{"compound": "Ga6Te3SeS2", "space_group": "Cm, monoclinic", "system": "2D sheet, 2-layer-thick film", "method": "HSE06+D3(BJ)", "remark": "doubtful", "EA [eV]": 3.30}